Calculated properties

Sb2S2BrCl (Pmn21) was studied in r²SCAN, where its mean electron mass equals 0.57 m_e.